formula & space group & method & remark & E_form [eV/atom] & experimental value \\
\hline
Cd1 Pb3 S4 & C2/m & DFT-HSE06 & - & -0.6 & - \\
Ga2 Sc1 Y1 Zn2 & P3̄m1 & DFT-HSE06 & doubtful: it includes the strain energy of another functional's geometry & -0.6 & - \\
Eu1 I1 O4 Sc2 & P4/mmm & DFT-PBEsol & - & -3.0 & - \\
Cr1 Cu3 & Fm3̄m & AM05 & not the ground state & 0.3 & - \\
Cu4 Zn1 Zr1 & F4̄3m & DFT-HSE06 & - & -0.1 & - \\
Ni2 Pt1 Zn3 Zr3 & P6̄2m & DFT-r2SCAN & - & -0.6 & - \\
Ag1 Pt7 & Fm3̄m & N12 & - & 0.0 & - \\
C1 Sc6 Y2 & Fm3̄m & WC & doubtful: it includes the strain energy of another functional's geometry & -0.1 & - \\
ordered Mg₀.₅Hg₀.₂₅Zn₀.₂₅Se & I4̄2m & DFT-HSE06 & - & -1.0 & - \\
As2 Ba1 Zr1 & P6₃/mmc & PET-OMat-S (machine-learned potential) & - & -1.1 & - \\
CuInSn & P63mc & mBEEF & doubtful: it includes the strain energy of another functional's geometry & 0.0 & - \\
N1 Nb1 Ti1 & P31m & TM & - & -1.2 & - \\
NaAlSe2 & R-3m & BEEF-vdW & - & -1.0 & - \\
Ag1 B1 O2 & C2/c & RPA@r2SCAN & - & -1.6 & - \\
As4 In2 Sr3 & C2/m & DFT-PBEsol & - & -0.8 & - \\
Ge1 Se2 & P3₁21 & DFT-r2SCAN & - & -0.2 & Ge1 Se2 (phase not stated): formation enthalpy -93.2 kJ/mol (298.15 K) \\
CaZrP2 & R-3m & GAM & - & -0.7 & - \\
Ge1 Se5 Sr4 & I4 & DFT-r2SCAN & - & -1.9 & - \\
Cl4 Cs1 Mg1 Rb1 & I4mm & DFT-r2SCAN & - & -2.3 & - \\
In2B2AsP3 & P3m1 & rSCAN & doubtful: it includes the strain energy of another functional's geometry & 0.0 & - \\
Rh3Pt & I4/mmm & RPA@r2SCAN & - & 0.0 & - \\
Cl1 Li1 Na2 O1 & P4/mmm & DFT-r2SCAN & - & -1.8 & - \\
Cd2 Se1 Te2 Zn1 & I4̄m2 & PET-MAD-S 1.6 (machine-learned potential) & - & -0.6 & - \\
As2 C1 Sr1 & R3̄m & DFT (LDA) & - & 0.3 & - \\
Au2 Bi1 Ni3 & P6̄m2 & SevenNet-0 (machine-learned potential) & - & 0.1 & - \\
Cs2GeF4Br2 & I4/mmm & DFT-HSE06 & - & -2.3 & - \\
Au2 Pt1 Zn3 & P4/mmm & r2SCAN+SOC & - & -0.3 & - \\
ordered ReS₀.₅Te₁.₅ & P3̄m1 & DFT-HSE06 & doubtful: it includes the strain energy of another functional's geometry & 0.1 & - \\
P1 S3 Sn1 & R3̄ & DFT-PBEsol & doubtful: it includes the strain energy of another functional's geometry & -0.3 & - \\
Cd6 Se1 Te5 & Cm & DFT-PBEsol & - & -0.4 & - \\
ZrSnPtSe6 & Cm & rVV10 & - & -0.6 & - \\
Ba1 Ga1 Pt4 & F4̄3m & PET-OMat-S (machine-learned potential) & - & -0.5 & - \\